Computed values

When one Mn atom on free-standing monolayer 1T-PtSe2 with two Se vacancies, one in each face and as close as they can be is calculated with r²SCAN+rVV10 (remark: this method missed its lab check; a lower state that displaces an atom of the sheet isn't counted), the binding energy (at its deepest site, against the free atom, positive if bound) is 4.34 eV, the energy relative to bulk Mn (at its deepest site) is -0.89 eV and the energy relative to an adatom on the pristine sheet (at its deepest site) is -2.28 eV.
We ran DFT (r2SCAN) on a pair of substitutional F and S atoms on the Cu sublattice of copper [Fm-3m, #225] (supercell, N_sites = 108) (remark: this method missed its lab check on indium's pairs in Cu and Ag; the two sharing one site, which wasn't tried, may be lower) and found that its binding energy (of the most stable configuration found, positive if they attract) is 0.492 eV.
We ran r²SCAN+rVV10 on one Cd atom on free-standing monolayer h-BN with a single B vacancy (remark: this method missed its lab check) and found that its binding energy (at its deepest site, against the free atom, positive if bound) is 2.90 eV, its energy relative to the free atom (at the transition state for passing through) is -1.28 eV, its energy relative to bulk Cd (at its deepest site) is -1.57 eV, its energy relative to bulk Cd (at the transition state for passing through) is 0.05 eV, its energy relative to an adatom on the pristine sheet (at its deepest site) is -2.73 eV and its energy relative to an adatom on the pristine sheet (at the transition state for passing through) is -1.11 eV.
We ran RPBE on r²SCAN+rVV10 geometries on single V atom on free-standing graphene with a six-atom vacancy (one ring removed) whose 6 edge atoms are each terminated by one H (remark: the same calculation in r2SCAN+rVV10 missed its lab check) and found that its binding energy (at its deepest site, against the free atom, positive if bound) is 1.20 eV, its energy relative to the free atom (at the transition state for passing through) is -0.17 eV, its energy relative to an adatom on the pristine sheet (at its deepest site) is -0.54 eV and its energy relative to an adatom on the pristine sheet (at the transition state for passing through) is 0.49 eV.
When Sb (single atom) / free-standing 1L h-BN with one V_N is calculated with r²SCAN+rVV10 (remark: this method missed its lab check), the binding energy (at its deepest site, against the free atom, positive if bound) is 4.30 eV, the energy relative to the free atom (at the transition state for passing through) is 2.33 eV, the energy relative to bulk Sb (at its deepest site) is -1.51 eV, the energy relative to bulk Sb (at the transition state for passing through) is 5.12 eV, the energy relative to an adatom on the pristine sheet (at its deepest site) is -4.13 eV and the energy relative to an adatom on the pristine sheet (at the transition state for passing through) is 2.49 eV.
We ran RPBE on r²SCAN+rVV10 geometries on one Sc atom on suspended graphene with a hexa-vacancy comprising one hexagonal ring (remark: the same calculation in r2SCAN+rVV10 missed its lab check) and found that its binding energy (at its deepest site, against the free atom, positive if bound) is 8.93 eV and its energy relative to an adatom on the pristine sheet (at its deepest site) is -8.08 eV.
We ran PBEsol on rescaled r²SCAN geometries on the Mo-H pair (Mo on Al's site and interstitial H) in Al [Fm-3m] (108-site supercell, 1.77 Å apart, sharing 3 host neighbours, H beside 3 Al) (remark: not checked against measurements; takes r2SCAN's k-mesh correction, which is too large for this functional) and found that its binding energy (positive if they attract) is 0.074 eV.
When Pt (single atom) / free-standing 1L h-BN with one V_B is calculated with rev-vdW-DF2 on r²SCAN+rVV10 geometries (remark: the same calculation in r2SCAN+rVV10 missed its lab check), the binding energy (at its deepest site, against the free atom, positive if bound) is 7.26 eV, the energy relative to the free atom (at the transition state for passing through) is -5.91 eV, the energy relative to an adatom on the pristine sheet (at its deepest site) is -5.48 eV and the energy relative to an adatom on the pristine sheet (at the transition state for passing through) is -4.13 eV.
We ran RPBE on r²SCAN+rVV10 geometries on one Ga atom on a substrate-free 1T-HfSe2 single layer with an isolated Se vacancy in the upper atomic plane of Se (remark: the same calculation in r2SCAN+rVV10 missed its lab check) and found that its binding energy (at its deepest site, against the free atom, positive if bound) is 1.67 eV, its energy relative to the free atom (at the transition state for passing through) is 0.43 eV, its energy relative to an adatom on the pristine sheet (at its deepest site) is 0.12 eV and its energy relative to an adatom on the pristine sheet (at the transition state for passing through) is 2.21 eV.
We ran HSE06+rVV10 on r²SCAN+rVV10 geometries on a lone Ag atom on free-standing graphene with a 4-vacancy cluster comprising one C site and its three adjacent sites (remark: the same calculation in r2SCAN+rVV10 missed its lab check) and found that its binding energy (at its deepest site, against the free atom, positive if bound) is 0.94 eV, its energy relative to the free atom (at the transition state for passing through) is -1.03 eV, its energy relative to an adatom on the pristine sheet (at its deepest site) is -0.76 eV and its energy relative to an adatom on the pristine sheet (at the transition state for passing through) is -0.85 eV.
We ran r²SCAN+rVV10 on single Sn atom on suspended h-BN monolayer with a tetravacancy centred on one N whose 6 edge atoms are each terminated by one H (remark: this method missed its lab check) and found that its binding energy (at its deepest site, against the free atom, positive if bound) is 0.71 eV, its energy relative to the free atom (at the transition state for passing through) is 1.15 eV, its energy relative to bulk Sn (at its deepest site) is 2.68 eV, its energy relative to bulk Sn (at the transition state for passing through) is 4.54 eV, its energy relative to an adatom on the pristine sheet (at its deepest site) is -0.15 eV and its energy relative to an adatom on the pristine sheet (at the transition state for passing through) is 1.71 eV.
We ran r²SCAN+rVV10 on one Al adatom on free-standing monolayer h-BN with a tetravacancy (one N and its three neighbours removed) with O substituted at all 6 rim sites (remark: this method missed its lab check) and found that its binding energy (at its deepest site, against the free atom, positive if bound) is 0.43 eV, its energy relative to the free atom (at the transition state for passing through) is 0.15 eV, its energy relative to bulk Al (at its deepest site) is 3.31 eV, its energy relative to bulk Al (at the transition state for passing through) is 3.88 eV, its energy relative to an adatom on the pristine sheet (at its deepest site) is -0.13 eV and its energy relative to an adatom on the pristine sheet (at the transition state for passing through) is 0.45 eV.
We ran r²SCAN+rVV10 on individual V atom on a free-standing 1H-WS2 membrane with a single-atom W vacancy (remark: this method missed its lab check) and found that its binding energy (at its deepest site, against the free atom, positive if bound) is 11.83 eV, its energy relative to the free atom (at the transition state for passing through) is -5.78 eV, its energy relative to bulk V (at its deepest site) is -6.91 eV, its energy relative to bulk V (at the transition state for passing through) is -0.87 eV, its energy relative to an adatom on the pristine sheet (at its deepest site) is -9.88 eV and its energy relative to an adatom on the pristine sheet (at the transition state for passing through) is -3.84 eV.
When one Ca atom on suspended graphene containing a single C vacancy is calculated with RPBE on r²SCAN+rVV10 geometries (remark: the same calculation in r2SCAN+rVV10 missed its lab check), the binding energy (at its deepest site, against the free atom, positive if bound) is 3.15 eV, the energy relative to the free atom (at the transition state for passing through) is 2.76 eV, the energy relative to an adatom on the pristine sheet (at its deepest site) is -2.79 eV and the energy relative to an adatom on the pristine sheet (at the transition state for passing through) is 3.11 eV.
We ran RPBE on r²SCAN+rVV10 geometries on one Mg atom on suspended graphene with a hexa-vacancy comprising one hexagonal ring (remark: the same calculation in r2SCAN+rVV10 missed its lab check) and found that its binding energy (at its deepest site, against the free atom, positive if bound) is 4.30 eV and its energy relative to an adatom on the pristine sheet (at its deepest site) is -4.35 eV.
We ran rev-vdW-DF2 on r²SCAN+rVV10 geometries on one Cu atom on free-standing pristine monolayer 1H-MoS2, at 4% biaxial tension (remark: the same calculation in r2SCAN+rVV10 missed its lab check) and found that its binding energy (at its deepest site, against the free atom, positive if bound) is 1.71 eV and its energy relative to the free atom (at the transition state for passing through) is 0.96 eV.